Calculated properties

Compound & Case & Functional & Remark & Result \\
\hline
pristine Ru(0001) & reaction Ru(dmpd)2 → C14H21Ru* + H* (by C-H scission; Ru(dmpd)2 = bis(2,4-dimethylpentadienyl)ruthenium) at a full inhibitor layer of acetylacetone (enol) (bound by Hacac → C5H7O2* + ½ H2; 2.5 per nm²), slab cell with a surface area of 1.57 nm² & rev-vdW-DF2//r2SCAN+rVV10 & not checked against measurements; the inhibitors move aside, over an unknown barrier & ΔE, separated reactants → adsorbed products 0.26 eV \\
the reaction H2O* → OH* + H* on Rh(111) precovered with 7.0 Cl per nm² & 1.01 nm² cell & rev-vdW-DF2 & - & d(O–H) at the transition state for the bond being cleaved 1.61 angstrom; abs(ν_imag) at the TS, rigid slab 700 cm-1; net charge on the adsorbate at the saddle point (Bader partitioning) -0.27 e; zero-point energy contribution to the forward activation barrier -0.22 eV \\
isolated Ru adatom on 2 ML of pseudomorphic Ag on W(110) & - & r2SCAN+rVV10 & this method missed its lab check on metal adatoms; the adatom is partly embedded, or the surface buckles under it; probably depends on the cell's size; the added element's arrangement is assumed & adsorption energy relative to the free atom (negative = bound) -2.902 eV \\
amorphous In-Ga-Zn oxide (In:Ga:Zn = 2:1:1) & Zn atom (neighbours O at 1.90, 1.98 and 1.99 Å; H at 1.80 Å; nearest metal Zn at 2.70 Å; 1.8 Å from the defect) at an O vacancy holding one H (charge 0; as H on metal; the missing O was bonded to 1 In, 1 Ga and 1 Zn; nearest metals Zn at 2.0 Å, Ga at 2.2 Å, In at 2.2 Å, Ga at 3.0 Å and Zn at 3.5 Å) & DFT-r2SCAN & not checked against measurements; a learned potential made the glass; the structure isn't a minimum in HSE06; it may ionize in a larger cell; the isotropic part lacks core polarization; this form is never the stable one in HSE06 & A_iso(⁶⁷Zn) 28.7 MHz; principal ⁶⁷Zn HFCC (smallest in magnitude) 25.2 MHz; zinc-67 principal hyperfine parameter A of intermediate magnitude 26.5 MHz; principal ⁶⁷Zn hyperfine coupling constant of largest magnitude 34.5 MHz \\
gas-phase ion-pair formation e⁻ + MnMe(CO) → Mn(CO)⁺ + CH3⁻ + e⁻ & - & B2GP-PLYP-D3(BJ)//ωB97X-D3(BJ) & not checked against measurements; spin-contaminated; a structure keeps a stray imaginary mode & thermodynamic threshold energy at 0 K 8.58 eV \\
the aqueous equilibrium [In(NO3)(H2O)5]²⁺ ⇌ [In(NO3)(OH)(H2O)4]⁺ + H⁺ & ligand, in any protonation state: nitrate & ωB97M-V/SMD//B3LYP-D4 with 12 explicit outer waters plus a DLPNO-CCSD(T) correction found without them & the same calculation in ωB97M-V/SMD missed its lab check; the method's mean absolute error on like measurements is 1.9 log units & acidity constant pK_a at 25 °C 1.5 \\
the reaction CH3C(CH2)CH3* → CH3C(CH2)CH2* + H* on Al/Rh-terminated RhAl(110) & - & harmonic transition-state theory on RPBE//rev-vdW-DF2 & the reactant is unbound in this method, so this means little & log10 k_fwd (s⁻¹) at 200 °C 5.4; log10 k_fwd (s⁻¹) at 300 °C 6.8; log10 k_fwd (s⁻¹) at 400 °C 7.8 \\
bare TiN(100) & ordered monolayer of the phosphonic acid C18H39O3P (R-PO(OH)2 → RPO3* + H2, R = octadecyl) & r2SCAN+rVV10 on rev-vdW-DF2 geometries & not checked against measurements; a small difference, which magnifies errors; at one density or more, includes a rearrangement of the surface & ΔE per added molecule (3.74 → 4.48 molecules/nm², ΔE < 0 favorable) -3.8 eV \\
OH-terminated amorphous SiO2 (4.1 OH nm⁻²) & reaction Ru(C6H6)(chd) → Ru(C6H6)* + chd (Ru(C6H6)(chd) = (benzene)(1,3-cyclohexadiene)ruthenium) at a full inhibitor layer of bis(dimethylamino)dimethylsilane (bound by SiMe2(NMe2)2 + H* → SiC4H12N* + C2H7N; 2.1 per nm²), slab cell with a surface area of 1.45 nm² & r2SCAN+rVV10 & not checked against measurements; includes a rearrangement of the surface; one patch of a glass that a learned potential made; the slab has a lower form & net reaction energy with reactants and products at infinite separation 3.63 eV \\
Y-doped wurtzite AlN with Y on 8.33% of cation sites & zero stress, single Al44Y4N48 SQS, lowest-energy unconstrained switching path found, 48 f.u. reversed & r2SCAN+rVV10 & not checked against measurements & barrier height for polarization switching 74.6 meV per formula unit \\
aqueous cleavage of the Si-O bond of Si(CH(CH3)2)(OH)2-OSiH3 (a cluster model of a low-k film or a silane's monolayer) by water & in neat water with 3 additional explicit waters, associative route & LC-ωPBE-D3(BJ)/SMD//B3LYP-D4 & this method missed its lab check; the change with temperature is unreliable & common logarithm of the transition-state theory (TST) rate per bond per second in pure water at 80 °C -5.5; common logarithm of the transition-state theory (TST) rate per bond per second in pure water at 160 °C -4.0 \\
wurtzite gallium(III) nitride & pair made of a gallium vacancy and a nitrogen vacancy, N↑ − N↓ equivalent to 1 μB at q = +3 and 2 μB at q = +2 & DFT-HSE06 & the spin is unsure; may be a broken-symmetry spin state; such values missed their lab check & PL FWHM (0 K, electron capture, initial charge +3) 0.31 eV \\